Calculated properties

According to GGA-PBEsol, a (10-10) thin film of CuPt₂Si₂Sr (~11 Å thick, indexed on the ordered crystal's axes, outermost Pt replaced by Co) has a work function of 4.35 eV. According to GGA-PBEsol, a (010)-oriented monoclinic In₃La₂Te₆Y surface (space group C2/m) (13.3 Å thick film) has a surface energy of 0.52 J/m2. According to r2SCAN+SOC, a (110)-oriented tetragonal AgMoPt₂ surface (space group P4/mmm) (7.9 Å thick film) has a surface energy of 2.18 J/m2. At the GGA-PBEsol level, substitutional Cr (Cr(Ge)) in diamond-cubic Ge (space group Fd-3m) (site fraction 1/54) (remark: doubtful: the moment doesn't fit the electron count, so bands are partly filled on this k-mesh) shows a density of states within about 0.4 eV of the Fermi level of 0.111 states/eV per atom, a spin polarisation near the Fermi level of 19.28 %, a net spin moment of the cell of 2.37 μB and a largest spin moment on one atom of 2.508 μB. At the r²SCAN level, a neutral O interstitial defect (Oᵢ) in tetragonal GeHfTi (space group P4/nmm) (24-atom host supercell) shows a density of states within about 0.4 eV of the Fermi level of 0.624 states/eV per atom. At the GGA-PBEsol level, the (10-10) surface of Fe2Co (space group P-3m1) (3.4 Å film) shows a mean distance to the nearest neighbour of 2.260 Å, a distance between the film's outermost nuclei of 2.326 Å and a shortest distance between two atoms of 2.180 Å. At the HSE level, a Pb atom occupying a Mg lattice site (Pb(Mg)) in tetragonal MgPt₂ (space group I4₁/amd) (site fraction 1/8) (remark: doubtful) shows a substitution energy of 1.68 eV. According to r²SCAN, S substituting for Cl in Cs2SeF2Cl4 (space group I4/mmm) (1 in 16) has a computed widest gap near the Fermi level of 1.909 eV and a computed gap between filled and empty levels of 0.581 eV. At the RS-DDH level, a Zn atom occupying a Li lattice site (Zn(Li)) (site 2 of 3) in rhombohedral F₄HLi₅ (space group R-3m) (site fraction 1/20) (remark: doubtful) shows a computed widest gap near the Fermi level of 3.338 eV. At the SCAN+rVV10 level, rhombohedral ordered In₀.₇₅Al₀.₂₅P₀.₂₅Sb₀.₇₅ (space group R3m) (remark: doubtful: it includes the strain energy of another functional's geometry) shows a formation energy of -0.16 eV/atom. At the DFT-LDA level, a (100)-oriented orthorhombic BPdPt₂ surface (space group Cmcm) (6.7 Å thick film) shows a work function of 5.33 eV. According to HSE, monoclinic Ba₂Bi₂O₂Te₃ (space group C2/m) has a computed widest gap near the Fermi level of 1.685 eV and a computed gap between filled and empty levels of 1.685 eV.